{"compound": "non-crystalline Ga-Zn oxide of metal composition Ga:Zn = 1:1", "system": "Ga atom (bonded to 4 O; 3.49 Å from the defect) at an O vacancy (charge +2; the missing O was bonded to 2 Ga and 1 Zn; nearest metals Ga at 2.0 Å, Ga at 2.1 Å, Zn at 2.5 Å, Ga at 3.3 Å and Ga at 3.4 Å)", "method": "DFT-r2SCAN", "remark": "not checked against measurements; a learned potential made the glass; without the cell's charged background, about 0.2 eV higher per unit of positive charge; with the core hole its sign may differ", "ΔEB(Ga 1s, initial state) with respect to the pristine-film Ga average [eV]": -0.01, "initial-state Ga 1s core-level binding energy shift relative to the same atom in the defect-free structure [eV]": 0.21}
{"compound": "amorphous Ga-Zn oxide (Ga:Zn = 1:5)", "system": "Ga atom (bonded to 4 O; 3.93 Å from the defect) at an O vacancy holding one H (charge -1; as H on metal; the missing O was bonded to 4 Zn; nearest metals Zn at 1.9 Å, Zn at 2.0 Å, Zn at 2.1 Å, Zn at 2.2 Å and Zn at 3.4 Å)", "method": "DFT-r2SCAN", "remark": "not checked against measurements; a learned potential made the glass; it may ionize in a larger cell; metals trap two of the electrons, and in HSE06 such forms are almost never as stable as charge +1; without the cell's charged background, about 0.2 eV higher per unit of positive charge; with the core hole its sign may differ", "ΔEB(Ga 1s, initial state) with respect to the pristine-film Ga average [eV]": -0.08, "initial-state Ga 1s core-level binding energy shift relative to the same atom in the defect-free structure [eV]": 0.03}